## Cd2 Mg2 Se3 Te1(11-20) surface (space group P3m1), 6.6 Å thin film
RPBE results
remark: doubtful: it includes the strain energy of another functional's geometry
surface energy: 0.25 J/m2

## nickeline (nickel arsenide), (11-20) surface plane, 3.6 Å thin film
DFT-PBEsol results
surface energy: 0.83 J/m2